Simulation summary

crystal	case	functional	remark	result
Si(100)-(2×1), with one H on each dimer atom	reaction MoO2Cl2 → MoO2Cl* + Cl* (opening one of the surface's Si-Si bonds), 1.18 nm² cell, gas at 10 Pa	transition-state theory on HSE06-D3(BJ)//r²SCAN+rVV10	r2SCAN+rVV10 missed its lab check on sticking probabilities; a lower path may exist; a lower, reacted state exists; a spin crossing wasn't calculated; other bonds change too; the product can fall back, so it assumes a further step that takes 1 s; with estimated vibrations	log10 of the site-normalised net rate (s⁻¹) at 150 °C, parallel reactions not considered -15.9; log10 of the site-normalised net rate (s⁻¹) at 250 °C, parallel reactions not considered -13.1; log10 of the site-normalised net rate (s⁻¹) at 350 °C, parallel reactions not considered -12.0; log10 of the site-normalised net rate (s⁻¹) at 450 °C, parallel reactions not considered -12.1
wurtzite CoO(0001) with 5.7 bridging OH per nm² (a model of cobalt's native oxide)	reaction C2H5O* + H2 → EtOH + H* at a full inhibitor layer of ethanol (bound by EtOH + OH* → C2H5O* + H2O; 5.7 per nm²), 1.40 nm² cell	r²SCAN+rVV10	the reference surface relaxed to a lower form	length of the new H-Co bond in the product 1.59 angstrom
Cu(111) (clean surface)	triethylaluminium adsorbed on a full inhibitor layer of aniline (bound by aniline → C6H6N* + ½ H2; 5.4 per nm²), less one molecule per cell,, 1.48 nm² cell	transition-state theory on optB88-vdW//r²SCAN+rVV10	not checked against measurements; with estimated vibrations	Arrhenius Ea for molecular desorption at 250 °C 0.78 eV; log10 of the rate coefficient for molecular desorption in s⁻¹ at 150 °C 8.2; log10 of the rate coefficient for molecular desorption in s⁻¹ at 250 °C 10.0; log10 of the rate coefficient for molecular desorption in s⁻¹ at 350 °C 11.2
bare TiN(100) slab	tricarbonyl(trimethylenemethane)ruthenium adsorbed on a full inhibitor layer of methanesulfonic acid (bound by MeSO3H → CH3SO3* + ½ H2; 5.6 per nm²), less one molecule per cell,, 1.78 nm² cell, gas at 10 Pa	transition-state theory on optB88-vdW//r²SCAN+rVV10	not checked against measurements; its electronic state is in doubt; with estimated vibrations	log10 of the equilibrium fractional coverage of the molecular (non-dissociated) precursor state at 250 °C, ignoring its reactions -5.2
a-SiO2 with a surface OH coverage of 4.1 per nm²	reaction [C6H5O3P]H* + MoO2Cl2 → [C6H5O3P]MoO2Cl* + HCl at a full inhibitor layer of phenylphosphonic acid (bound by PhPO3H2 + OH* → PC6H6O3* + H2O; 3.4 per nm²), less one molecule per cell,, 1.45 nm² cell, gas at 10 Pa	transition-state theory on r²SCAN+rVV10	not checked against measurements; a chelated product may be lower; one patch of a glass that a learned potential made; the slab has a lower form; with estimated vibrations	log10 of the reverse rate constant in s⁻¹ at 400 °C 11.6
bare amorphous HfO2	tricarbonyl(trimethylenemethane)ruthenium adsorbed on a full inhibitor layer of butanethiol (bound by BuSH → C4H9S* + H*; 0.8 per nm²), 1.19 nm² cell	transition-state theory on optB88-vdW//r²SCAN+rVV10	not checked against measurements; one patch of a glass that a learned potential made; with estimated vibrations	Arrhenius Ea for molecular desorption at 250 °C 1.18 eV; log10 of the rate coefficient for molecular desorption in s⁻¹ at 150 °C 3.0; log10 of the rate coefficient for molecular desorption in s⁻¹ at 250 °C 5.7; log10 of the rate coefficient for molecular desorption in s⁻¹ at 350 °C 7.5
bare cubic-phase TaN(100) with a distortion	MoO2Cl2 adsorbed on a full inhibitor layer of pyridine (bound by pyridine → C5H4N* + ½ H2; 5.2 per nm²), less one molecule per cell,, 1.54 nm² cell	transition-state theory on rev-vdW-DF2//r²SCAN+rVV10	not checked against measurements; its electronic state is in doubt; the ideal slab's distortion is peculiar to this cell; with estimated vibrations	Arrhenius Ea for molecular desorption at 400 °C 2.97 eV; log10 of the rate coefficient for molecular desorption in s⁻¹ at 250 °C -8.8; log10 of the rate coefficient for molecular desorption in s⁻¹ at 400 °C -2.4; log10 of the rate coefficient for molecular desorption in s⁻¹ at 550 °C 1.6
W(110) (clean surface)	reaction [C4H9S]* + MoCl5 → Cl* + [C4H9S]MoCl4 at a full inhibitor layer of butanethiol (bound by BuSH → C4H9S* + ½ H2; 6.1 per nm²), 1.48 nm² cell	rev-vdW-DF2//r²SCAN+rVV10	not checked against measurements; other bonds change too	reaction energy with the products still adsorbed, referenced to the separated reactants 0.16 eV
Al2O3 (amorphous, bare surface)	reaction [C6H5N]H* + Ru(EtCp)2 → [C6H5N]Ru(EtCp)* + EtCpH (Ru(EtCp)2 = bis(ethylcyclopentadienyl)ruthenium) at a full inhibitor layer of aniline (bound by aniline → C6H6N* + H*; 2.7 per nm²), less one molecule per cell,, 1.11 nm² cell, gas at 10 Pa	transition-state theory on r²SCAN+rVV10	not checked against measurements; one patch of a glass that a learned potential made; with estimated vibrations	log10 of the reverse rate constant in s⁻¹ at 250 °C 1.0; Arrhenius activation energy for desorption of the gaseous product at 250 °C 0.68 eV; log10(A_des / s⁻¹) for the gaseous product at 250 °C 17.9; log10 of the desorption rate constant of the gaseous product in s⁻¹ at 250 °C 11.4; log10 γ (γ = reaction probability per collision) at 250 °C -28.5
hydroxylated monoclinic ZrO2(-111), with 4.5 bridging OH per nm², carrying the product of Ru(dmbd)(CO)3 → Ru(dmbd)(CO)2* + CO	reaction Ru(dmbd)(CO)2* + H2 → Ru(dmbd)(CO)2(H2) (which leaves the surface), 1.33 nm² cell, gas at 10 Pa	transition-state theory on r²SCAN+rVV10	not checked against measurements	log10 of the site-normalised net rate (s⁻¹) at 150 °C, parallel reactions not considered -3.2; log10 of the site-normalised net rate (s⁻¹) at 250 °C, parallel reactions not considered -1.7; log10 of the site-normalised net rate (s⁻¹) at 350 °C, parallel reactions not considered -0.6; log10 of the site-normalised net rate (s⁻¹) at 450 °C, parallel reactions not considered 0.1
amorphous Si3N4 with 4.3 NH2 and 4.3 NH per nm², carrying the product of N-H* + Ru(acac)2(CO)2 → N-Ru(acac)(CO)2* + Hacac	reaction Ru(acac)(CO)2* + H2 → RuH(CO)2* + Hacac, 2.33 nm² cell	r²SCAN+rVV10	not checked against measurements; its edge-sharing tetrahedra may be unusually reactive; one patch of a glass that a learned potential made; the precursor's own reaction is doubtful; the slab has a lower form	activation energy Ea referenced to the adsorbed state 0.99 eV; energy of the transition state with respect to the separated reactants 0.52 eV; reaction energy with the products still adsorbed, referenced to the separated reactants -0.04 eV; energy of the separated products relative to the separated reactants 0.26 eV; byproduct desorption energy, E_des 0.30 eV
non-crystalline RuO2 skin on Ru(0001) carrying 3.8 OH groups per nm² (native oxide of ruthenium, modelled)	reaction O-H* + HfCpCl3 → O-Hf(C5H5)Cl2* + HCl (HfCpCl3 = trichloro(cyclopentadienyl)hafnium), 1.57 nm² cell	RPBE//r²SCAN+rVV10	not checked against measurements; a structure isn't fully relaxed; its electronic state is in doubt; one patch of a glass that a learned potential made; other bonds change too	reaction energy with the products still adsorbed, referenced to the separated reactants 2.01 eV; byproduct desorption energy, E_des -0.75 eV
Ru(0001) (clean surface)	bis(cyclopentadienyl)nickel adsorbed on a full inhibitor layer of aniline (bound by aniline → C6H6N* + ½ H2; 1.9 per nm²), less one molecule per cell,, 1.57 nm² cell	r²SCAN+rVV10	-	shortest carbon–ruthenium distance, from the molecule to the surface 2.18 angstrom; shortest nickel–ruthenium distance, from the molecule to the surface 2.37 angstrom; height of the precursor Ni atom above the topmost heavy atom of the undisturbed layer -0.3 angstrom; net Bader charge on the adsorbed molecule -0.84 e
amorphous Ta2O5 with 4.7 OH per nm², carrying the product of Ru(PhEt)(Et-chd) → RuC8H12* + C8H10* (and then C8H10 leaves to the gas)	H2 adsorbed, 1.27 nm² cell	rev-vdW-DF2//r²SCAN+rVV10	not checked against measurements; includes a rearrangement of the surface; one patch of a glass that a learned potential made; the precursor's own reaction is doubtful; the slab has a lower form	adsorption energy of the intact molecule, negative when bound -0.20 eV
Si0.5Ge0.5(100) with OH on each dimer's Si and H on its Ge, on alternate sides of the row	reaction O-[C3H9Si]* + MoCl5 → O-MoCl4* + [C3H9Si]Cl at a full inhibitor layer of (dimethylamino)trimethylsilane (bound by SiMe3(NMe2) + H* → SiC3H9* + C2H7N; 3.3 per nm²), 1.22 nm² cell, gas at 10 Pa	transition-state theory on rev-vdW-DF2//r²SCAN+rVV10	not checked against measurements; a higher saddle may lie on the way; an electron may have moved between the precursor and the surface; from a constrained structure, not a true saddle; one random arrangement of the alloy; with estimated vibrations	log10 of the site-normalised net rate (s⁻¹) at 250 °C, parallel reactions not considered -31.1; log10 of the site-normalised net rate (s⁻¹) at 400 °C, parallel reactions not considered -24.1; log10 of the site-normalised net rate (s⁻¹) at 550 °C, parallel reactions not considered -19.7
H-terminated Ge(100)-(2×1), one H per surface dimer atom	reaction Ge-H* + SiCl4 → Ge-Cl* + SiHCl3, 1.28 nm² cell, gas at 10 Pa	transition-state theory on HSE06-D3(BJ)//r²SCAN+rVV10	r2SCAN+rVV10 missed its lab check on sticking probabilities	log10 of the site-normalised net rate (s⁻¹) at 150 °C, parallel reactions not considered -11.6; log10 of the site-normalised net rate (s⁻¹) at 250 °C, parallel reactions not considered -9.3; log10 of the site-normalised net rate (s⁻¹) at 350 °C, parallel reactions not considered -7.7; log10 of the site-normalised net rate (s⁻¹) at 450 °C, parallel reactions not considered -6.6
bare NiAl(110) slab	HfCl4 adsorbed on a full inhibitor layer of butanethiol (bound by BuSH → C4H9S* + ½ H2; 6.5 per nm²), less one molecule per cell,, 0.92 nm² cell, gas at 10 Pa	transition-state theory on r²SCAN+rVV10	not checked against measurements; the reference layer relaxed to a lower form; with estimated vibrations	log10 of the equilibrium fractional coverage of the molecular (non-dissociated) precursor state at 250 °C, ignoring its reactions -9.8
Mo(110) (clean surface)	reaction [C5H7O2]* + MoF6 → F* + [C5H7O2]MoF5* at a full inhibitor layer of acetylacetone (enol) (bound by Hacac → C5H7O2* + ½ H2; 3.3 per nm²), 1.54 nm² cell	r²SCAN+rVV10	not checked against measurements; the adsorbed precursor is ionized, so this holds only at about one per cell	activation energy Ea referenced to the adsorbed state 2.70 eV
amorphous Si2N2O substrate exposing 1.7 NH2, 3.4 OH and 3.4 NH sites per square nanometer	reaction Ru(PhEt)(Et-chd) → Ru(PhEt)* + Et-chd (Ru(PhEt)(Et-chd) = (1-ethyl-1,4-cyclohexadiene)(ethylbenzene)ruthenium), 1.18 nm² cell	r²SCAN+rVV10	this method missed its lab check on barriers; a lower path may exist; from a constrained structure, not a true saddle; its edge-sharing tetrahedra may be unusually reactive; one patch of a glass that a learned potential made; the slab has a lower form	activation energy Ea referenced to the adsorbed state 2.65 eV; energy of the transition state with respect to the separated reactants 1.67 eV
native copper oxide modeled as Cu2O(100) with 5.6 bridging OH nm⁻²	reaction O-H* + hexyne → O-(hexyne·H)* (with one of the surface's O pulled off it and onto the C; hexyne = 3-hexyne), 1.43 nm² cell, gas at 10 Pa	transition-state theory on r²SCAN+rVV10	this method missed its lab check on sticking probabilities; a lower path may exist	log10 of the site-normalised net rate (s⁻¹) at 150 °C, parallel reactions not considered -6.9; log10 of the site-normalised net rate (s⁻¹) at 250 °C, parallel reactions not considered -5.9; log10 of the site-normalised net rate (s⁻¹) at 350 °C, parallel reactions not considered -5.1; log10 of the site-normalised net rate (s⁻¹) at 450 °C, parallel reactions not considered -4.6
AlN(0001), with NH2 on three in four of the top Al atoms and NH3 on the rest, carrying the product of Ru(dmbd)(CO)3 → Ru(dmbd)(CO)2* + CO	H2 adsorbed, 1.00 nm² cell	r²SCAN+rVV10	the polar slab has an unscreened field; the precursor's own reaction is doubtful	minimum adsorbate–surface H–H distance 2.48 angstrom; net Bader charge on the adsorbed molecule 0.00 e
amorphous WO3 with 4.1 OH per nm² (a model of tungsten's native oxide), carrying the product of O-H* + RuCp2 → O-Ru(C5H5)* + CpH	reaction Ru(C5H5)* + H2 → RuH* + CpH, 1.46 nm² cell, gas at 10 Pa	transition-state theory on rev-vdW-DF2//r²SCAN+rVV10	not checked against measurements; one patch of a glass that a learned potential made; the precursor's own reaction is doubtful; with estimated vibrations	Arrhenius activation energy Ea with the adsorbed state as initial state, T = 250 °C 1.11 eV; log10 of the first-order rate constant for reaction of the adsorbed species, in s⁻¹, at 250 °C -0.9; log10 of the reverse rate constant in s⁻¹ at 250 °C 5.5; Arrhenius activation energy for desorption of the gaseous product at 250 °C 3.13 eV; log10 of the desorption rate constant of the gaseous product in s⁻¹ at 250 °C -12.0; log₁₀ of the forward reaction rate per surface site (s⁻¹) at 250 °C, back reaction ignored -7.9
NiSi(010) without adsorbates, in the Pnma convention that takes b as the shortest axis	reaction C5H14NSi* → CH2* + C4H12NSi* at a full inhibitor layer of (dimethylamino)trimethylsilane (bound by SiMe3(NMe2) → SiC5H14N* + ½ H2; 0.9 per nm²), 1.13 nm² cell	r²SCAN+rVV10	the slab has a lower form	QTAIM charge of the reacting Ni atom at the transition state -0.49 e; QTAIM charge of the reacting C atom at the transition state -1.29 e; QTAIM charge of the reacting N atom at the transition state -1.54 e